{"formula": "amorphous SiO2 surface at a coverage of 4.1 OH per nm²", "case": "surface O atom (bonded to 2 Si; 2.8 Å below the surface's top heavy atom; one of 14 alike)", "xc": "r²SCAN ΔSCF on r²SCAN+rVV10 geometries", "remark": "its lab check passed, but had no case like this; one small patch, and a learned potential made the glass; the surface is metastable, as it has a lower form", "vacuum-referenced O 1s core-level binding energy calibrated against one experimental peak [eV]": 538.15, "O 1s binding energy shift relative to the substrate peak [eV]": -0.05, "initial-state O 1s chemical shift referenced to the substrate signal [eV]": -0.14, "final-state term of ΔE_B(O 1s) relative to the substrate peak [eV]": 0.09}
{"formula": "amorphous InGaZnO4 with 6.9 OH per nm²", "case": "surface O atom (bonded to Zn and Ga, and to Si of the adsorbate; 0.5 Å below the adsorbate-free surface's top heavy atom) beside reacted SiH2Cl2 (split into ClH2Si (on O) and Cl (on Ga)), coverage 0.86 per nm²", "xc": "PBEsol ΔSCF on r²SCAN+rVV10 geometries", "remark": "its lab check passed, but had no case like this; one small patch, and a learned potential made the glass; the surface is metastable, as it has a lower form; other products may be lower", "E_B(O 1s) (adsorbate-free surface E_vac = 0, calibrated to one experimental line) [eV]": 536.36, "O 1s binding energy shift relative to the substrate peak [eV]": 1.72}
{"formula": "fluorinated m-HfO2(-111) at a coverage of 18.3 F atoms nm⁻²", "case": "O atom (bonded to C, and to Hf of the surface) of intact adsorbed acetylacetone (enol), coverage 0.76 × 10¹⁴ cm⁻²", "xc": "PBEsol ΔSCF on r²SCAN+rVV10 geometries", "remark": "its lab check passed, but had no case like this; the surface is metastable, as it has a lower form; a bond of the surface opens", "E_B(O 1s) (adsorbate-free surface E_vac = 0, calibrated to one experimental line) [eV]": 539.60, "O 1s binding energy shift relative to the substrate peak [eV]": 1.77}
{"formula": "Ru(0001) surface with a 1/4 ML p(2×2) oxygen adlayer in hcp hollow sites", "case": "O atom (bonded to C, and to Ru of the surface; one of 2 alike) of intact adsorbed CoCp(CO)2, coverage 0.99 × 10¹⁴ cm⁻²", "xc": "r²SCAN ΔSCF on r²SCAN+rVV10 geometries", "remark": "its lab check passed, but had no case like this", "O 1s core-level binding energy relative to E_F (calibrated against one experimental peak) [eV]": 530.98}
{"formula": "bare, unpassivated (110) RuAl", "case": "O atom (bonded to Mo) of intact adsorbed MoO2Cl2, coverage 1.00 × 10¹⁴ cm⁻²", "xc": "r²SCAN ΔSCF on r²SCAN+rVV10 geometries", "remark": "its lab check passed, but had no case like this; partly dissociated, with a bond stretched by over 18%; at best metastable, as a reacted form is lower", "O 1s core-level binding energy relative to E_F (calibrated against one experimental peak) [eV]": 529.99}
{"formula": "amorphous Al2O3 surface at a coverage of 7.2 OH per nm²", "case": "surface O atom (bonded to 2 Al; 4.8 Å below the adsorbate-free surface's top heavy atom) beside reacted Mo(NMe2)4 (turned into C8H25MoN4 (with H from the slab, on O)), coverage 0.90 × 10¹⁴ cm⁻²", "xc": "HSE06 ΔSCF on r²SCAN+rVV10 geometries", "remark": "its lab check passed, but had no case like this; one small patch, and a learned potential made the glass; the surface is metastable, as it has a lower form; other products may be lower", "E_B(O 1s) (adsorbate-free surface E_vac = 0, calibrated to one experimental line) [eV]": 534.70, "O 1s binding energy shift relative to the substrate peak [eV]": -1.29}
{"formula": "bare, unpassivated (110) GaAs", "case": "O atom (bonded to Mo, and to Ga of the surface; one of 2 alike) of intact adsorbed MoO2Cl2, coverage 0.74 × 10¹⁴ cm⁻²", "xc": "r²SCAN ΔSCF on r²SCAN+rVV10 geometries", "remark": "its lab check passed, but had no case like this; less sure, as electrons probably drifted into a level that the hole pulls down", "E_B(O 1s) (adsorbate-free surface E_vac = 0, calibrated to one experimental line) [eV]": 536.03}
{"formula": "non-crystalline SiO2 on the (-201) plane of beta-phase Ga2O3", "case": "mean line of the regular O atoms inside the β-Ga2O3 in a stack", "xc": "PBEsol ΔSCF on HSE06 geometries", "remark": "one small model of the interface", "core-level O 1s binding energy (from the valence band maximum of β-Ga2O3, calibrated to one measured line) [eV]": 529.00}
{"formula": "hydroxylated anatase TiO2(001) surface (4.7 terminal OH/nm²)", "case": "surface O atom (bonded to H and 2 Ti, and to Mo of the adsorbate; 1.3 Å below the adsorbate-free surface's top heavy atom) beside the adsorbed product of the step O-H* + MoO2Cl2 → O-MoO2Cl* + HCl, coverage 0.78 × 10¹⁴ cm⁻²", "xc": "r²SCAN ΔSCF on r²SCAN+rVV10 geometries", "remark": "its lab check passed, but had no case like this; the real surface's full reconstruction is left out; the product may have lower forms", "E_B(O 1s) (adsorbate-free surface E_vac = 0, calibrated to one experimental line) [eV]": 537.06, "O 1s binding energy shift relative to the substrate peak [eV]": 1.40, "initial-state O 1s chemical shift referenced to the substrate signal [eV]": 0.36, "final-state term of ΔE_B(O 1s) relative to the substrate peak [eV]": 1.04}
{"formula": "Ir(111)-(2×2) with 0.25 ML of O in fcc sites", "case": "O atom (bonded to C, and to Ir of the surface) of intact adsorbed hexafluoroacetylacetone (enol), coverage 0.98 × 10¹⁴ cm⁻²", "xc": "PBEsol ΔSCF on r²SCAN+rVV10 geometries", "remark": "its lab check passed, but had no case like this; a bond of the surface opens", "O 1s core-level binding energy relative to E_F (calibrated against one experimental peak) [eV]": 531.41}
{"formula": "Si(100)-(2×1), with one Cl on each dimer atom", "case": "O atom (in O4Ru; bonded to Ru, and to 2 Si of the surface; O-Ru 2.17 Å, O-surface Si 1.67 to 1.68 Å; one of 2 alike) of reacted RuO4 (split into Ru (on Si) and 4 × O (on Si)), coverage 0.85 per nm²", "xc": "r²SCAN ΔSCF on r²SCAN+rVV10 geometries", "remark": "its lab check passed, but had no case like this; other products may be lower", "E_B(O 1s) (adsorbate-free surface E_vac = 0, calibrated to one experimental line) [eV]": 537.85}
{"formula": "hydroxylated (0001) slab of wurtzite ZnO (bridging OH: 5.6 nm⁻²)", "case": "surface O atom (bonded to 2 H and Zn; donating 2 H bonds to O; 0.6 Å above the adsorbate-free surface's top heavy atom) beside reacted EtOH (split into C2H5O (on Zn) and H (on O)), coverage 0.92 × 10¹⁴ cm⁻²", "xc": "r²SCAN ΔSCF on r²SCAN+rVV10 geometries", "remark": "the slab has an unscreened polarization field; the slab's own field lowers the top's lines by roughly 0.2 eV against the substrate's; other products may be lower", "E_B(O 1s) (adsorbate-free surface E_vac = 0, calibrated to one experimental line) [eV]": 535.46, "O 1s binding energy shift relative to the substrate peak [eV]": 2.18, "initial-state O 1s chemical shift referenced to the substrate signal [eV]": 0.55}
{"formula": "bare, unpassivated (100) TiN", "case": "O atom (bonded to C; one of 2 alike) of intact adsorbed CoCp(CO)2, coverage 0.86 × 10¹⁴ cm⁻²", "xc": "RPBE ΔSCF on r²SCAN+rVV10 geometries", "remark": "its lab check passed, but had no case like this; partly dissociated, with a bond stretched by over 18%", "O 1s core-level binding energy relative to E_F (calibrated against one experimental peak) [eV]": 532.19}
{"formula": "amorphous HfO2 layer between (001)-oriented TiN electrodes", "case": "O atom (bonded to 3 Hf at 2.12 to 2.42 Å and 1 Ti at 2.14 Å; 2.5 Å from the defect's centre; 2.2 Å into the amorphous HfO2 from the electrode's outer plane) at an O vacancy (4.3 Å into the amorphous HfO2 from the electrode's outer plane) in a stack", "xc": "LAK ΔSCF on r²SCAN geometries", "remark": "atoms' shifts narrowly missed their lab check; one small model of the interface; the stack has a lower, rebuilt form; the oxide's binding energies are probably too high", "O 1s core-level binding energy referenced to E_F and calibrated against one experimental peak [eV]": 531.00}
{"formula": "amorphous Si3N4 with 4.3 NH2 and 4.3 NH per nm²", "case": "O atom (in CO; bonded to C) of reacted CO (inserted into a surface Si-N bond), coverage 0.86 per nm²", "xc": "r²SCAN ΔSCF on r²SCAN+rVV10 geometries", "remark": "its lab check passed, but had no case like this; one small patch, and a learned potential made the glass; the surface is metastable, as it has a lower form; other products may be lower", "E_B(O 1s) (adsorbate-free surface E_vac = 0, calibrated to one experimental line) [eV]": 534.82}
{"formula": "O-covered Mo(110) (0.50 ML, threefold sites, 2×1)", "case": "surface O atom (bonded to 3 Mo, and to Hf of the adsorbate; 0.1 Å above the adsorbate-free surface's top heavy atom; one of 2 alike) beside intact adsorbed Hf(NMe2)4, coverage 0.89 × 10¹⁴ cm⁻²", "xc": "RPBE ΔSCF on r²SCAN+rVV10 geometries", "remark": "its lab check passed, but had no case like this; partly dissociated, with a bond stretched by over 18%; at best metastable, as a reacted form is lower", "O 1s core-level binding energy relative to E_F (calibrated against one experimental peak) [eV]": 530.74}
{"formula": "gaseous triisopropoxooxovanadium (VO(OiPr)3)", "case": "O atom (bonded to C and V; one of 3 alike), single molecule in vacuum", "xc": "RPBE ΔSCF on r²SCAN+rVV10 geometries", "remark": "its lab check passed, but lacked some of these elements", "vacuum-referenced O 1s core-level binding energy calibrated against one experimental peak [eV]": 536.67, "O 1s BE shift from O with 2 bonded H neighbors in H2O vapor [eV]": -3.23}
{"formula": "Mo(110)/a-SiO2/Mo(110) stack with 1.8 extra O atoms per nm²", "case": "O atom (bonded to 2 Si at 1.64 to 1.70 Å with an angle of 102°; 3.6 Å from the defect's centre; 3.2 Å into the amorphous SiO2 from the electrode's outer plane) at Cl on O's site (2.0 Å into the amorphous SiO2 from the electrode's outer plane) in a stack", "xc": "LAK ΔSCF on r²SCAN geometries", "remark": "atoms' shifts narrowly missed their lab check; one small model of the interface; the stack has a lower, rebuilt form; includes a wider rearrangement of the stack; atoms move off their sites; the oxide's binding energies are probably too high", "O 1s core-level binding energy referenced to E_F and calibrated against one experimental peak [eV]": 530.91}
{"formula": "bare, unpassivated (100) MgO", "case": "O atom (bonded to H and O, and to Mg of the surface; donating an H bond to O; one of 2 alike) of intact adsorbed H2O2, coverage 0.71 × 10¹⁴ cm⁻²", "xc": "r²SCAN ΔSCF on r²SCAN+rVV10 geometries", "remark": "less sure, as electrons probably drifted into a level that the hole pulls down", "E_B(O 1s) (adsorbate-free surface E_vac = 0, calibrated to one experimental line) [eV]": 537.65, "O 1s binding energy shift relative to the substrate peak [eV]": 3.78, "final-state term of ΔE_B(O 1s) relative to the substrate peak [eV]": 0.54}
{"formula": "bare AlN(10-10)", "case": "O atom (bonded to C, and to Al of the surface) of intact adsorbed acetic acid, coverage 1.08 per nm²", "xc": "r²SCAN ΔSCF on r²SCAN+rVV10 geometries", "remark": "its lab check passed, but had no case like this; at best metastable, as a reacted form is lower", "E_B(O 1s) (adsorbate-free surface E_vac = 0, calibrated to one experimental line) [eV]": 535.26}